Calculated properties

We ran PBE on a neutral Ga antisite on the Mn site in cubic Ga₄Mn [Im3̄m] (30-atom simulation cell) and found that its electronic DOS in a window of about ±0.4 eV centered on the Fermi energy is 0.400 states/eV per atom, its near-E_F spin polarization is 7.68 %, its M_tot per cell is 2.017 μB and its maximum site-projected spin moment is 1.079 μB.
When cubic Si₄Ge₃C [P4̄3m] is calculated with PBEsol, the electronic DOS in a window of about ±0.4 eV centered on the Fermi energy is 0.112 states/eV per atom and the excess enthalpy over a mechanical mixture of F4̄3m SiC and F4̄3m SiGe is 259.7 meV per atom.
When tetragonal TlCr₂ [I4/mmm] is calculated with PBE, the electronic DOS in a window of about ±0.4 eV centered on the Fermi energy is 0.934 states/eV per atom.
When C54-titanium disilicide is calculated with PBE, the electronic DOS in a window of about ±0.4 eV centered on the Fermi energy is 0.366 states/eV per atom.
When the neutral C vacancy in rhombohedral VTiC₂ [R3̄m] (28-atom simulation cell) is calculated with r2SCAN, the electronic DOS in a window of about ±0.4 eV centered on the Fermi energy is 0.359 states/eV per atom.
When P on the Se site (next to 3 Nb) in trigonal NbWS₂Se₂ [P3m1] (1 out of 8) is calculated with LDA, the electronic DOS in a window of about ±0.4 eV centered on the Fermi energy is 0.421 states/eV per atom.
When Ti2HfCN2 [P-3m1] is calculated with TPSS, the electronic DOS in a window of about ±0.4 eV centered on the Fermi energy is 0.322 states/eV per atom.
When orthorhombic platinum silicide is calculated with PBE, the electronic DOS in a window of about ±0.4 eV centered on the Fermi energy is 0.238 states/eV per atom.
When Ag substituting for Ir in C15 YIr2 [Fd-3m] (1 in 16) is calculated with r2SCAN, the electronic DOS in a window of about ±0.4 eV centered on the Fermi energy is 0.647 states/eV per atom.
We ran LDA on tetragonal FeCuBaYO₅ [P4mm] (remark: doubtful) and found that its electronic DOS in a window of about ±0.4 eV centered on the Fermi energy is 0.415 states/eV per atom and its near-E_F spin polarization is -24.27 %.
We ran r2SCAN on the neutral Mg vacancy (12-fold site) in hexagonal Laves phase Mg₂Ca (36-atom simulation cell) and found that its electronic DOS in a window of about ±0.4 eV centered on the Fermi energy is 0.609 states/eV per atom.
When Rh on the Mo site in tetragonal Al₂CoMo [P4/mmm] (1 out of 8) is calculated with PBE, the electronic DOS in a window of about ±0.4 eV centered on the Fermi energy is 0.640 states/eV per atom, the near-E_F spin polarization is 6.49 %, the M_tot per cell is 2.869 μB and the maximum site-projected spin moment is 0.471 μB.
When orthorhombic Al₁₂MoWTaZr [Pmm2] is calculated with AM05, the electronic DOS in a window of about ±0.4 eV centered on the Fermi energy is 0.322 states/eV per atom.
We ran PBEsol on Hf on the Ti site in trigonal Ti₂CN [P3̄m1] (x_Hf = 25%) and found that its electronic DOS in a window of about ±0.4 eV centered on the Fermi energy is 0.349 states/eV per atom.
We ran r2SCAN on Sn2CGe [R3m] and found that its electronic DOS in a window of about ±0.4 eV centered on the Fermi energy is 0.177 states/eV per atom.
We ran PBE+D3 on Bi on the Sn site (next to 4 Sn) in trigonal ordered Sn₀.₅Ge₀.₂₅Si₀.₂₅ [P3m1] (x_Bi = 25%) and found that its electronic DOS in a window of about ±0.4 eV centered on the Fermi energy is 0.362 states/eV per atom.
We ran vdW-DF on the neutral S vacancy (site 3 of 3) in trigonal MoTaS₃Se [P3m1] (24-atom simulation cell) and found that its electronic DOS in a window of about ±0.4 eV centered on the Fermi energy is 0.234 states/eV per atom.
When the neutral Al vacancy in orthorhombic AlCuNi [Imm2] (27-atom simulation cell) is calculated with r2SCAN, the electronic DOS in a window of about ±0.4 eV centered on the Fermi energy is 0.412 states/eV per atom.
We ran r2SCAN on As on the Se site (site 2 of 3) in trigonal MoTaSSe₃ [P3m1] (16.7% As-doped, under +1% (0001) epitaxial strain) and found that its electronic DOS in a window of about ±0.4 eV centered on the Fermi energy is 0.448 states/eV per atom.
When tetragonal Ni₂Mn₂Co₂CuFe [P4mm] is calculated with PBE (remark: doubtful), the electronic DOS in a window of about ±0.4 eV centered on the Fermi energy is 0.818 states/eV per atom and the near-E_F spin polarization is -4.27 %.
We ran PBE on the neutral Sb vacancy in trigonal AlInNSb [P3m1] (36-atom simulation cell) and found that its electronic DOS in a window of about ±0.4 eV centered on the Fermi energy is 0.198 states/eV per atom.
We ran revTPSS on tetragonal ordered Ta₀.₅Nb₀.₅C [P4/mmm] and found that its electronic DOS in a window of about ±0.4 eV centered on the Fermi energy is 0.332 states/eV per atom.
We ran PBEsol on O on the N site in tetragonal Zr₂N [P4₂/mnm] (x_O = 25%) and found that its electronic DOS in a window of about ±0.4 eV centered on the Fermi energy is 0.499 states/eV per atom.
We ran r2SCAN on a neutral Al antisite on the Sc site in C15 Al₂Sc [Fd3̄m] (24-atom simulation cell) and found that its electronic DOS in a window of about ±0.4 eV centered on the Fermi energy is 0.472 states/eV per atom.